DFT results

| Crystal | Case | Functional | Remark | Thermochemical threshold energy at 0 K [eV] |
|---|---|---|---|---|
| gas-phase ion-pair formation e⁻ + isoprene → CH2CHC(CH2)2⁺ (rearranged) + H⁻ + e⁻ | parent molecule: 2-methyl-1,3-butadiene | B2GP-PLYP-D3(BJ)//ωB97X-D3(BJ) | not checked against measurements | 11.18 |